Calculated properties

compound; case; theory; remark; result
otherwise H-terminated Si(001)-(2×1) with rebonded SB steps; reaction SiH3CH3(g) → SiH2CH3* + H* (dissociative adsorption) at the two atoms of the upper terrace's last dimer (bare Si and bare Si), periodic surface cell, 4.73 nm²; HSE06-D3(BJ)//r²SCAN+rVV10 with a ωB97M-V cluster correction; not checked against measurements; "reactant adsorption energy (negative if bound) -0.40 eV; reaction energy from separated reactants to product -2.38 eV"
amorphous SiO2 with a surface OH density of 4.1 nm⁻²; etch step (*O)3SiF + Cl2(g) → (*O)2SiClF + *OCl (Cl2 breaking the Si-O back bond), 1.45 nm² slab cell, reaction at the Si with starting bonds of 1.58 Å to F and 1.60, 1.61 and 1.63 Å to O, of which the 1.63 Å one is cleaved; RPBE//r²SCAN+rVV10; "not checked against measurements; one patch of a glass that a learned potential made; one site of one small amorphous model; the reference surface relaxed to a lower form; the surface is metastable, as it has a lower form"; "E_ads of the reactant (negative if bound) 0.17 eV; product energy relative to the separated reactants 0.84 eV; reaction energy ΔE at the best site identified (product minus isolated reactants) 0.39 eV"